compound & space group & system & experiment & functional & remark & result \\
\hline
titanium silver germanide (Ti$_6$AgGe) & P$\bar{6}$m2 & fixed Ti$_6$AgSn cell & - & LDA & doubtful: the average over energy may be far from the value at the Fermi level itself, and can even change the other way & density of states within about 0.2 eV of the Fermi level 1.260 states/eV per atom \\
La$_2$Pd$_2$GeAs & P$\bar{6}$m2 & P = 1 GPa & - & HSE06 & - & calculated band gap 0.00 eV \\
hexagonal CrSi$_2$ & - & ε$_{biax}$ = -3% in the (0001) plane & - & HSE06 & - & strain normal to the (0001) plane 1.648 % \\
TaNbSi2C4 & P3m1 & -4.5% biaxial strain in the (10-10) plane & - & PET-OMat-S (machine-learned potential) & without LO-TO splitting & top optical phonon 796 cm⁻¹ \\
Zr3TiN2 & Amm2 & - & - & PBEsol & - & volume 14.8 Å³ per atom \\
Lu$_2$AsO$_2$ & I4/mmm & - & - & LDA & - & energy of formation -2.87 eV per atom \\
AsTe2 & C2/m & - & - & TASK & - & density of states within about 0.2 eV of the Fermi level 0.329 states/eV per atom \\
scandium tin phosphide (Sc$_2$SnP) & Cmcm & - & - & PBEsol & - & density of states within about 0.2 eV of the Fermi level 0.395 states/eV per atom; shear modulus (Hill average) 48.68 GPa; Young's modulus (Hill average) 122.9 GPa; Poisson's ratio (Hill average) 0.262; longitudinal speed of sound in a polycrystal 5.614 km/s; transverse speed of sound in a polycrystal 3.187 km/s \\
intermetallic ScZrRuCu & F$\bar{4}$3m & - & - & revTPSS & - & volume 16.7 Å³ per atom \\
magnesium telluride (MgTe) & F$\bar{4}$3m & - & MgTe (phase not stated): zone-centre TO phonon 235 cm⁻¹ (300 K, Raman spectroscopy) & r2SCAN & without LO-TO splitting & top optical phonon 238 cm⁻¹ \\
intermetallic ScNiSn & P6$_3$mc & - & - & TPSS & - & density of states within about 0.2 eV of the Fermi level 0.765 states/eV per atom \\
RbScGeCl6 & P312, trigonal & - & - & PBEsol & - & elastic constant C33 14.64 GPa; elastic constant C44 6.53 GPa; Poisson's ratio (Hill average) 0.347; longitudinal speed of sound in a polycrystal 3.044 km/s; transverse speed of sound in a polycrystal 1.474 km/s; elastic Debye temperature 157.3 K \\
silver gold sulfide (AgAuS$_2$) & C2/m & +2% axial strain in the [100] direction & - & rVV10 & without LO-TO splitting & top optical phonon 304 cm⁻¹ \\
intermetallic Cd$_4$Co & I4/m & - & - & HSE06 & - & lowest optical phonon at the zone centre (negative if imaginary) 56.38 cm⁻¹ \\
In4Al3P6Bi & Cm & - & - & PET-MAD-S 1.6 (machine-learned potential) & - & energy of formation -0.41 eV per atom \\
intermetallic FeTl$_3$ & P4$_2$/mnm & - & - & MACE-MPA-0 (machine-learned potential) & - & volume 25.5 Å³ per atom \\